First-principles data

At the BEEF-vdW level, orthorhombic Ag3CuMo2Te8 (space group F222) (remark: doubtful: the gap is so narrow that the bands may be crossed or inverted) shows a calculated band gap of 0.04 eV.
At the r²SCAN level, orthorhombic Al4AsPSb2 (space group Amm2) (under 1 GPa pressure) shows a compression modulus of 71 GPa.
According to v2-sregTM, orthorhombic Al5Co6W (space group Cmmm) (moments aligned ferromagnetically) has a magnetic moment of 0.28 μ_B/atom.
At the PBEsol level, Sc8C2N2Se3S (space group C2/m) (-1.5% biaxial strain in the (001) plane) shows a calculated band gap of 0.00 eV.
According to PET-OMat-S (machine-learned potential), monoclinic Cd2MgS6Zn3 (space group Pm) has a V/N of 22.6 Å^3/atom.
At the r²SCAN level, monoclinic AlNbO4 (space group C2/m) (+0.8% uniaxial strain along [010]) (remark: doubtful) shows a harmonic average of the effective mass of holes over crystal directions of 2.983 m0.
According to HSE06+D3(BJ), trigonal SSe7Sn3V (space group P3m1) has a magnetic moment of 0.08 μ_B/atom.
At the OFR2 level, monoclinic CdSSnTe (space group Cm) (under 4.5 GPa pressure) shows a calculated band gap of 0.00 eV.